Computed values

formula & symmetry & case & method & remark & result & expt. \\
\hline
TiFe3Co2 & #65 & - & RPBE & doubtful & density of states within about 0.2 eV of the Fermi level 0.657 states/eV per atom; spin polarisation near the Fermi level -26.62 %; largest spin moment on one atom 2.518 μB & - \\
PbSb & #187 & - & PBEsol & - & density of states within about 0.2 eV of the Fermi level 0.548 states/eV per atom; mean Fermi velocity 11.31 10⁵ m/s & - \\
YCl & Pm-3m & - & rev-vdW-DF2 & - & density of states within about 0.2 eV of the Fermi level 0.445 states/eV per atom; mean Fermi velocity 7.396 10⁵ m/s; energy relative to the R-3m structure 443.0 meV/atom & - \\
CeAl4 & #139 & - & LDA & - & density of states within about 0.2 eV of the Fermi level 1.530 states/eV per atom; spin polarisation near the Fermi level 44.47 %; largest spin moment on one atom 0.485 μB & - \\
Ni2AgGe & #225 & with the lattice vectors of Ni2ZnGe & PBEsol & - & density of states within about 0.2 eV of the Fermi level 0.505 states/eV per atom; mean Fermi velocity 6.375 10⁵ m/s; shear modulus (Hill average) 30.13 GPa; Young's modulus (Hill average) 86.99 GPa; elastic constant C11 269.5 GPa; elastic constant C12 251.0 GPa & - \\
FeCo2NiB2 & #8 & - & PBEsol & - & density of states within about 0.2 eV of the Fermi level 1.058 states/eV per atom; spin polarisation near the Fermi level -45.55 %; largest spin moment on one atom 1.864 μB & - \\
Fe5Co4Pd & #83 & -2.4% [110] uniaxial strain & PBEsol & - & density of states within about 0.2 eV of the Fermi level 0.770 states/eV per atom; spin polarisation near the Fermi level -57.02 %; largest spin moment on one atom 2.737 μB; uniaxial stress, positive in tension -0.576 GPa & - \\
RuMoN2 & #166 & - & PBE & - & density of states within about 0.2 eV of the Fermi level 0.727 states/eV per atom; mean Fermi velocity 4.518 10⁵ m/s & - \\
BiFeO3 & #161 & (0001) plane strained biaxially by -1.5% & LDA & not the ground state & density of states within about 0.2 eV of the Fermi level 0.605 states/eV per atom; spin polarisation near the Fermi level -62.71 %; largest spin moment on one atom 2.604 μB & unstrained BiFeO3 (R3c): ordered moment = 3.75 μB (for Fe) \\
Hf3ZrCN3 & #160 & -1% [0001] uniaxial strain & r²SCAN & - & density of states within about 0.2 eV of the Fermi level 0.278 states/eV per atom & - \\
TaSnSe4 & #164 & with the lattice vectors of VSnSe4 & LDA & - & density of states within about 0.2 eV of the Fermi level 0.334 states/eV per atom & - \\
Cu2ZnSnO4 & P-3m1 & - & LDA & doubtful & density of states within about 0.2 eV of the Fermi level 0.473 states/eV per atom & - \\
TlGaAlSb3 & P3m1 & - & PBE+D3(BJ) & doubtful & density of states within about 0.2 eV of the Fermi level 0.036 states/eV per atom & - \\
TaTi3Si2Ge2 & Pmmm & - & BLYP & - & density of states within about 0.2 eV of the Fermi level 0.610 states/eV per atom & - \\
Ga3AlN2AsP & #8 & (010) plane strained biaxially by +0.75% & LDA & - & density of states within about 0.2 eV of the Fermi level 0.098 states/eV per atom; energy relative to the unstrained cell 1.036 meV/atom; mean in-plane stress, positive in tension 1.472 GPa & - \\
Ca2Au2Pb & #127 & +1% [110] uniaxial strain & PBEsol & - & density of states within about 0.2 eV of the Fermi level 0.409 states/eV per atom & - \\
Hf4Zr3Sn & #25 & - & PBEsol & - & density of states within about 0.2 eV of the Fermi level 0.916 states/eV per atom & - \\
Hf2CrN3 & P-3m1 & - & PBE & - & density of states within about 0.2 eV of the Fermi level 0.316 states/eV per atom; spin polarisation near the Fermi level -7.23 %; largest spin moment on one atom 1.956 μB & - \\
Sr2IrSnO6 & #123 & - & PBE & - & density of states within about 0.2 eV of the Fermi level 0.405 states/eV per atom; spin polarisation near the Fermi level -5.87 %; largest spin moment on one atom 0.225 μB & - \\
RuCoNiSi6 & I4mm & at 1.5 GPa & r²SCAN & - & density of states within about 0.2 eV of the Fermi level 0.319 states/eV per atom & - \\
VCu2Ge & #123 & - & r²SCAN & - & density of states within about 0.2 eV of the Fermi level 0.505 states/eV per atom; mean Fermi velocity 3.394 10⁵ m/s & - \\
TaPbSe2 & #187 & 1 GPa & PBEsol & - & density of states within about 0.2 eV of the Fermi level 0.411 states/eV per atom; mean Fermi velocity 5.011 10⁵ m/s; Drude plasma energy (mean over directions) 4.344 eV; Drude plasma energy (in the basal plane) 5.048 eV; Drude plasma energy (along c) 2.374 eV; resistivity times mean free path, ρλ (mean over directions) 18.29 10⁻¹⁶ Ω m² & - \\
TaWMo2P4 & #25 & - & revPBE+SOC & - & density of states within about 0.2 eV of the Fermi level 0.374 states/eV per atom & - \\
NiReS4 & P2/m & - & PBEsol & - & density of states within about 0.2 eV of the Fermi level 0.513 states/eV per atom & - \\
CdSiN2 & #187 & - & PBE+D3(BJ) & - & density of states within about 0.2 eV of the Fermi level 0.493 states/eV per atom; mean Fermi velocity 3.809 10⁵ m/s & - \\
MnCo3 & #221 & - & LDA & doubtful & density of states within about 0.2 eV of the Fermi level 1.816 states/eV per atom; mean Fermi velocity 2.323 10⁵ m/s & - \\
CuHfTiBi3 & #25 & strained +2.25% in shear between [001] and [100] & PBE & - & density of states within about 0.2 eV of the Fermi level 0.703 states/eV per atom & - \\
AuIn2Sn2 & Aea2 & +4.5% biaxial strain in the (001) plane, other dimensions held & PBE & doubtful & density of states within about 0.2 eV of the Fermi level 0.492 states/eV per atom & - \\
In2Te3 & #166 & 4.5 GPa & PBE+D3(BJ) & - & density of states within about 0.2 eV of the Fermi level 0.268 states/eV per atom; shear modulus (Hill average) 21.82 GPa; Young's modulus (Hill average) 59.09 GPa; elastic constant C11 102.8 GPa; elastic constant C12 47.55 GPa; elastic constant C13 53.92 GPa & - \\
B2 LiHg & - & - & MS2 & - & density of states within about 0.2 eV of the Fermi level 0.307 states/eV per atom; mean Fermi velocity 11.93 10⁵ m/s & - \\
ZrSnSe4 & - & two-dimensional (2D) nanosheet, with the lattice vectors of TiSnSe4 & LDA & - & density of states within about 0.2 eV of the Fermi level 0.185 states/eV per atom & - \\
face-centered cubic Ru & - & - & LDA & - & density of states within about 0.2 eV of the Fermi level 1.017 states/eV per atom; mean Fermi velocity 7.135 10⁵ m/s; shear modulus (Hill average) 216.4 GPa; Young's modulus (Hill average) 541.5 GPa; elastic constant C11 552.8 GPa; elastic constant C12 267.4 GPa & Ru (P63/mmc): shear modulus = 170 GPa (296 K); Ru (hcp, P63/mmc): Young's modulus = 414 GPa (293 K, static) \\